Computed values

According to RPBE, O₂ adsorbed on the clean Cu(110) surface (coverage 0.93 per nm², reacted: split into 2 × O (on Cu), 1 O-O bond opened) (remark: the same calculation in r2SCAN+rVV10 missed its lab check; other products may be lower) has an E_ads for reactive adsorption from the gas phase (negative if exothermic) of -2.80 eV.

According to PBE0-D3(BJ), the gas-phase reaction Rh(OAc)3 + H2 → RhH(OAc)2 + AcOH (remark: not checked against measurements; oxidative addition wasn't searched) has an activation entropy at 298 K and 1 bar for a single step, relative to separated reactants of -88 J/(mol K).

According to HSE06 ΔSCF, a Si atom (bonded to 4 Si at 2.36 to 2.39 Å; 5.6 Å from the defect's centre; 1.8 Å into the Si from the Si/SiO2 interface at the channel's upper face) at interstitial H (charge -1; 1.4 Å into the amorphous SiO2 from the Si/SiO2 interface at the channel's upper face) in a stack of HfO₂/SiO₂/(001) Si heterostructure (remark: atoms' shifts narrowly missed their lab check; one small model of the interface; the frozen core made Si's shifts 12% too large in test molecules) has a Si 2p BE shift vs. the same atom without the defect of -0.30 eV.

At the DD-PBE0 on HSE06 geometries level, the aluminum–tantalum complex (Al_Zr–Ta_Zr) in monoclinic ZrO₂ (P2₁/c) (charge +1, spin 1/2, about C1 symmetry, nucleus: O with 1 Al at 2.07 Å and 2 Zr at 2.31 to 2.36 Å, with the most spin) (remark: a lower, rearranged state exists) shows a Fermi contact hyperfine coupling a_iso of ¹⁷O of -46.1 MHz, an axial component of the ¹⁷O hyperfine tensor, (A∥ − A_iso)/2 of -127 MHz, a ¹⁷O C_Q of -14.2 MHz and a net unpaired spin inside the atomic Voronoi polyhedron of 0.868 electrons.

According to DD-PBE0 on HSE06 geometries, S on Si's site next to Zn on Si's site in diamond cubic Si (Fd-3m) (charge +1, spin 1/2, about Cs symmetry, nucleus: Si with 3 Si at 2.33 to 2.35 Å and 1 Zn at 2.34 Å, 3.97 Å from the atom with the most spin) (remark: probably depends on the cell's size; rough, as it's sensitive to the k-mesh; the isotropic part lacks core polarization) has an isotropic ²⁹Si hyperfine parameter A_iso of 8.19 MHz and an axial spin-dipolar term b of the ²⁹Si A-tensor (A∥ = a_iso + 2b) of -1.35 MHz.

At the ωB97M-V/C-PCM//B3LYP-D4 level, hydrolysis of the Si–N bond in the SiCN cluster model Si(CH₃)₂(NH₂)-NHSiH₃ by H2O in aqueous solution (associative pathway in pure water, 3 extra explicit H2O) (remark: this method missed its lab check; rough, as its top isn't a saddle; ωB97M-V's Si-N barriers are far below those from measured etch rates) shows an activation free energy at 25 °C (largest rise from the reactants or any earlier minimum) of 89.4 kJ/mol and a log10 of the reaction rate per bond in 1/s from the Eyring equation for pure water at 25 °C of -2.9.

According to PBE0-D3(BJ)//ωB97X-D3(BJ), the homogeneous gas-phase protolytic reaction between RhHCl₂ and H₂ producing RhH₂Cl and HCl (remark: the same calculation in ωB97M-V missed its lab check on transition metals' reaction enthalpies) has an enthalpy change from reactants to products at 298 K of 22.7 kJ/mol.

At the B3LYP-D4/C-PCM level, the first TS of Si-N bond scission by HF in aqueous solution (Si(NH₂)₂(OH)-NHSiH₃ cluster model of silicon nitride) (1 further explicit water, etchant at 1 mol/L, associative path; at this point: Si-F forms) shows a Si–N distance to the leaving group of 1.699 Å, an abs(ν_imag) of 145 1/cm, a Si···F distance for the bond being formed of 2.282 Å and a bond angle between the attacking and departing groups of 77 °.

At the detailed balance with unit sticking on r2SCAN+rVV10//rev-vdW-DF2 level, SiH₃OCH(CH₃)₂ adsorbed on the (131) surface of C54-phase TiSi₂ with mixed Si/Ti termination (lattice parameters a < b < c) (remark: the same calculation in rev-vdW-DF2 missed its lab check on binding energies; some starts fell apart, so it may be short-lived) shows a log10 of the thermal desorption rate constant k_des in s⁻¹ at 200 °C of -2.9, a log10 of the thermal desorption rate constant k_des in s⁻¹ at 300 °C of 0.7 and a log10 of the thermal desorption rate constant k_des in s⁻¹ at 400 °C of 3.3.

According to HSE06-D3(BJ)//r2SCAN+rVV10, the reaction Zn-O-H* + Ti(OMe)4 → Zn-O-Ti(OMe)3* + MeOH (next cycle's ligand exchange; following O-H* + ZnMe2 → O-ZnMe* + CH4 and then O-ZnMe* + H2O → O-Zn(OH)* + CH4; the grafted Zn is bonded to one O and one OH of the surface) on low-cristobalite SiO₂(101) carrying 4.9 single (Q³) SiOH groups per 100 Å² (A_cell = 1.63 nm²) (remark: r2SCAN+rVV10 missed its lab check on barriers) has an E(TS) − E(adsorbed reactants) of 0.80 eV, an energy of the activated complex with the isolated reactants taken as zero of -0.90 eV, a transition-state energy relative to the adsorbed products of 0.51 eV and an effective activation barrier E_eff (maximum height of any state above any preceding state, desorption included) of 1.06 eV.

According to RPBE on r2SCAN+rVV10 geometries, a (001)-oriented polar orthorhombic Hf₀.₅Zr₀.₅O₂ film (space group Pca2_1) between two short-circuited RuAl(110) electrodes (8 cation planes, ordered alloy, CsCl-type RuAl matched to film, abrupt, single domain, P from cubic fluorite, O added at 1/2 per outermost cation at the top interface, polarized away from the top interface) (remark: not checked against measurements) has a ΔΦ_Bn (top interface, vs. stoichiometric interface) of 0.02 eV.

At the r2SCAN+rVV10 level, the removal of one surface atom as Rh(g) on bare Rh(100) following chlorine adsorption, 3.5 × 10¹⁴ cm⁻² Cl added (1.15 nm² slab cell) (remark: not checked against measurements; an upper bound; its electronic state is in doubt) shows an energy of removal at the most favourable site found, using surface ligands where any are needed of 6.23 eV.

According to r2SCAN+rVV10 on r2SCAN geometries, one impact of a neutral 25 eV Ar atom on hydroxylated monoclinic HfO2(-111), with 2.3 terminal OH and 2.3 bridging OH per nm², after adding 3.1 HF per nm² (normal incidence at 0 K, aimed 0.1 Å off the highest Hf, the path missing an F 0.3 Å above the top by 0.69 Å and an Hf 1.6 Å below the top by 0.10 Å) (remark: not checked against measurements; one trajectory, not a mean) has an E(relaxed slab) + E(departed species at rest) − E(initial slab) − E(free projectile) of 3.62 eV.

According to r2SCAN-D4//ωB97X-D3(BJ), the product complex of the gas-phase protolysis RuOF4 + (CH3)3CNH2 → RuO((CH3)3CNH)F3 + HF (2S+1 = 1) (remark: not checked against measurements) has a relative enthalpy at 298 K (vs. separated reactants) of -137.1 kJ/mol.

At the HSE06 level, rhodium on the hafnium site (Rh_Hf) in ordered Hf₀.₅Zr₀.₅O₂ (Pc) (polar orthorhombic phase, Hf and Zr in alternate (001) planes, charge +1, spin 1, about C1 symmetry, nucleus: O with 1 Rh at 1.95 Å, 1 Hf at 2.07 Å and 1 Zr at 2.22 Å, 1.95 Å from the atom with the most spin) shows a Fermi contact hyperfine coupling a_iso of ¹⁷O of -4.46 MHz, an axial component of the ¹⁷O hyperfine tensor, (A∥ − A_iso)/2 of -5.71 MHz, a ¹⁷O C_Q of -6.61 MHz, an asymmetry of the EFG tensor of 0.29, a net unpaired spin inside the atomic Voronoi polyhedron of 0.048 electrons and a N_s↑ − N_s↓ in the atom's PAW sphere of 0.001 electrons.

At the r2SCAN on HSE06 geometries level, antisite gallium on the phosphorus sublattice (Ga_P) in gallium phosphide GaP (charge 0, spin 1, about C3v symmetry, nucleus: P with 4 Ga at 2.33 to 2.36 Å, 4.0 Å from the atom with the most spin, mean of 3 alike) (remark: the ground state is unsure; the isotropic part lacks core polarization) shows an isotropic hfcc a(³¹P) of 9.52 MHz and a dipolar ³¹P hyperfine coupling T (A∥ = A_iso + 2T) of 4.50 MHz.

According to RPBE//rev-vdW-DF2, the reaction Al(N(CH3)2)2(hfac)* → Al(N(CH3)2)2* + hfac* on Al/Cu-terminated η2-CuAl(001) (axes b < c < a) (hfac: hexafluoroacetylacetonate) (remark: this method puts whole depositions too far uphill) has an energy change of the surface reaction, each species adsorbed on its own of -0.04 eV.

According to r2SCAN+rVV10, the reaction Zn-O + NH3 → Zn-NH2 + H-O of one molecule with one Zn-O bond in a-InGaZnO₄ (one representative bond, r = 2.01 Å, attacked atom Zn (neighbors O ×4), leaving atom O (neighbors Zn ×2, In ×2, angles to the bond 107°/118°/127°)) (remark: a learned potential made the glass; other bonds change too) has a ZPVE contribution to the reactant-complex energy (w.r.t. the infinitely separated molecule and glass) of 0.11 eV.

At the rev-vdW-DF2 on r2SCAN+rVV10 geometries level, the reaction Si-Si + H2 → Si-H + H-Si of one molecule with one Si-Si bond in amorphous SiO_x (x = 1.75) in a supercell of composition Si₄₀O₇₀ (lowest value found among bonds of this type) (remark: barely checked against measurements; the glass is a bond-switching model; probably about 0.2 eV too low, to judge by coupled cluster on molecules) shows a transition-state energy relative to the gas-phase molecule and pristine glass of 2.41 eV.

At the r²SCAN level, copper in an interstitial position (Cuᵢ) in zinc blende ZnS shows a nearest-neighbour Cu–S distance, charge state -1 of 2.18 Å.

According to RPBE on r2SCAN+rVV10 geometries, single W atom on freestanding pristine hexagonal bilayer SiO₂ (remark: not checked against measurements; the top is a crossing of two electronic states; a lower site may be missing; a trap on the path costs more to leave; assumes that the spin changes freely) has a ΔE‡ for passage through the sheet, relative to the landing site of 1.60 eV.

According to GGA-PBEsol, Co (P6₃/mmc) (pure shear stress on the (0001) plane in the [2-1-10] direction) (remark: past the first instability in PBEsol) has a ΔV/V_0 at shear strain γ = 12.2% of 0.7 %, a ΔV/V_0 at shear strain γ = 14% of 0.9 %, a ΔV/V_0 at shear strain γ = 14.9% of 1.0 %, a ΔV/V_0 at shear strain γ = 16.2% of 1.1 % and a ΔV/V_0 at shear strain γ = 17.5% of 1.3 %.

At the RPBE//rev-vdW-DF2 level, the reaction AlH(dmap)* → AlH* + dmap* on Al-terminated Ni2Al3(10-11) (dmap: 1-dimethylamino-2-propoxide) (remark: DFT didn't follow the whole path) shows an energy barrier for the surface reaction from the adsorbed initial state of 0.95 eV.

At the r2SCAN+rVV10 level, Cl-terminated Ge(111) (one Cl per top Ge) with 14.4 O per nm² adsorbed (1.25 nm² slab cell) (remark: a rebuilt layer, which a real surface needn't reach) shows a mean q_Bader of added O (bound to 2 Ge, at least one of them > 0.6 Å above the O) of -1.26 e and an average O-Ge bond length for added O bonded to 2 Ge (at least one of them more than 0.6 Å above the O) of 1.771 Å.